Simulation summary

formula, space group, method, result
Y2NiRhO6, P21/c, r2SCAN+U, states at the Fermi level 0.14 per eV per atom
tetragonal GeNiRuV, I-4m2, r²SCAN, interband ε2 (0.5 eV) 48; interband ε2 (0.75 eV) 54; interband ε2 (1 eV) 38; interband ε2 (1.25 eV) 42; interband ε2 (1.5 eV) 31; interband ε2 (2 eV) 30
tetragonal AgMg3Y4, P4/mmm, r²SCAN, states at the Fermi level 0.81 per eV per atom
Fe3Pd6Pt, P21/m, r²SCAN, volume 14.4 Å³/atom
monoclinic Ca3Ni2Zn4, C2/m, r²SCAN, resistivity times mean free path along worst axis 16.7 ×10⁻¹⁶ Ω m²
tetragonal LiRbSb2Sn, I-4m2, r2SCAN+rVV10, nearest neighbours (Li–Sb) 2.88 Å; nearest neighbours (Sn–Sb) 2.88 Å; nearest neighbours (Rb–Sb) 3.80 Å
monoclinic In4MnS8Zn, Cm, r2SCAN+rVV10, "electrons per atom (filled shells, In 5p) 1.5; electrons per atom (filled shells, S 3p) 4.8; band centre from the valence band top (filled shells, S 3p) -3.02 eV"
monoclinic CrSe6Ta2, C2/m, r2SCAN+rVV10, states at Fermi level with spin-orbit coupling 0.28 per eV per atom
Y2SbSe, Pmmn, r2SCAN+rVV10, absorption of a small sphere in water (400 to 700 nm) 12 μm²/μm³; absorption of a small sphere in water (700 to 1350 nm) 19 μm²/μm³
LaYMg2Ag4, R-3m, r²SCAN, nearest neighbours (Y–Ag) 2.91 Å; nearest neighbours (Mg–Ag) 2.92 Å; nearest neighbours (La–Ag) 3.18 Å
Sr2NH, R-3m, r²SCAN, bulk modulus 44 GPa
Bi7Ir3O18, Cm, r²SCAN, elastic constant (C44) 68.5 GPa; elastic constant (C55) 40.0 GPa; elastic constant (C66) 33.1 GPa; elastic constant (C15) 33.6 GPa; elastic constant (C25) 19.9 GPa; elastic constant (C35) 7.8 GPa
hexagonal CoNi5, P-6m2, r²SCAN, states at the Fermi level per eV per atom of its element (Co 3d) 0.78; states at the Fermi level per eV per atom of its element (Ni 3d) 1.19
tetragonal LaRhSi3, I4mm, r²SCAN, field gradient Vzz (La) 3.05 ×10²¹ V/m²; field gradient's asymmetry (La) 0.00; quadrupole coupling size (La) 15.2 MHz; highest NQR line (La) 3.26 MHz; field gradient Vzz (Rh) -3.57 ×10²¹ V/m²; field gradient's asymmetry (Rh) 0.00
triclinic Au2Ir2Mg7, P-1, r²SCAN, states at Fermi level with spin-orbit coupling 0.37 per eV per atom
cubic K4MgO12Pu3, Im-3m, r2SCAN+U, site moments (Pu) 2.03 μB